DFT results

crystal; symmetry; case; theory; remark; result
NbFr2SeBr5; I4mm, no. 107; -; HSE06 hybrid DFT; -; theoretical bandgap 2.40 eV
AgCuCo6; Pmm2, no. 25; -; PBEsol+DMFT; -; "largest screened d-shell local moment in the paramagnetic phase 1.375 Bohr magnetons; maximum instantaneous local moment of a d shell 1.781 Bohr magnetons; quasiparticle mass enhancement 3.501"
Ir3HfCa2; P6_3/mmc, no. 194; neutral hafnium antisite on the iridium site (Hf_Ir), 36-atom host supercell, chemical potentials taken from the elemental phases; TM; doubtful: it includes the strain energy of another functional's geometry; formation enthalpy 1.54 eV
Al2In3AsSb4; C2, no. 5; neutral indium-site vacancy (V_In) (next to 4 Sb), 30-atom host supercell, chemical potentials taken from the elemental phases; DFT (PBEsol); -; formation enthalpy 2.40 eV
Al2Ga4PAs5; P1, no. 1; neutral phosphorus antisite on the aluminum site (P_Al) (site 1 of 2), 24-atom supercell; PBEsol+D3(BJ); -; theoretical occupied-unoccupied gap 0.000 eV
Zn5CdSe3Te3; Cm, no. 8; -; r2SCAN meta-GGA; -; "unit-cell parameter a 15.71 Å; unit cell dimension b 4.216 Å; c lattice constant 9.994 Å"
VNb2TaN4; P-6m2, no. 187; neutral niobium antisite on the vanadium site (Nb_V), 32-atom supercell; optB86b-vdW; -; density of states within about 0.4 eV of the Fermi energy 0.167 states/eV per atom
SiSn; Imm2; neutral Sn vacancy (site 3 of 5), 30-atom cell, Sn-rich; vdW-DF3-opt2; doubtful: it includes the strain energy of another functional's geometry; formation enthalpy 1.84 eV
TiZrLa2Si2; P-4m2, no. 115; -; PBEsol+DMFT; -; "largest screened d-shell local moment in the paramagnetic phase 0.391 Bohr magnetons; maximum instantaneous local moment of a d shell 1.654 Bohr magnetons; quasiparticle mass enhancement 1.118"
BiCr2WO8; Cmmm, no. 65; neutral tungsten antisite on the chromium site (W_Cr), 24-atom supercell; r2SCAN meta-GGA; -; "density of states within about 0.4 eV of the Fermi energy 0.169 states/eV per atom; electron spin polarization in an energy window around EF -45.34 %; net spin magnetization integrated over the cell 8.001 Bohr magnetons; largest local spin magnetic moment μ_spin 2.800 Bohr magnetons"
ZnGeSn2O6; R3, no. 146; bismuth at the germanium position (Bi_Ge), on 1 of 4 sublattice sites; r2SCAN+SOC; -; energy of substitution 0.88 eV
Ru2LaBa3O9; P6_3/mmc, no. 194; nitrogen at the oxygen position (N_O) (6-fold site), on 1 of 18 sublattice sites; PBEsol+DMFT; -; "largest screened d-shell local moment in the paramagnetic phase 1.995 Bohr magnetons; maximum instantaneous local moment of a d shell 2.417 Bohr magnetons"
Al2Au4Mn; I4/mmm, no. 139; -; r2SCAN meta-GGA; doubtful: it relaxed to a cell whose proportions differ from the given one's by over 8%; "density of states within about 0.4 eV of the Fermi energy 0.335 states/eV per atom; largest local spin magnetic moment μ_spin 4.042 Bohr magnetons"
Hf6BGe2; P31m, no. 157; neutral hafnium-site vacancy (V_Hf) (14-fold site), 27-atom supercell; HSE12s; -; density of states within about 0.4 eV of the Fermi energy 0.545 states/eV per atom
CuAg2; C2/m, no. 12; indium at the silver position (In_Ag) (site 3 of 3), on 1 of 24 sublattice sites; SevenNet-l3i5 (machine-learned potential); -; energy of substitution -0.10 eV
ordered InP0.5Sb0.5; C2, no. 5; (100)-oriented surface, 10.9 Å slab; r2SCAN+D3(BJ)-ATM+SOC; -; ionization potential (IP) 4.94 eV